When the (010) surface of Hf2Mo3Si4 (P21/c) (13.4 Å film) is calculated with HSEsol, the WF is 3.80 eV.

When V<sub>Sc</sub><sup>0</sup> in CoRu<sub>3</sub>Sc<sub>4</sub> (#139) (32-site supercell) is calculated with r²SCAN, the mean outward displacement of first-shell atoms from the defect site is -0.060 Å and the maximum atomic displacement in the host lattice is 0.121 Å.

When vacancy-ordered double perovskite rubidium hexabromopalladate(110) surface (#225) (film 3.6 angstroms in thickness) is calculated with HISS, the electron affinity is 4.92 eV.

We ran PBEsol on CoMoRu<sub>4</sub> (#187) and found that its magnetic moment per atom is 0.20 μ_B/atom.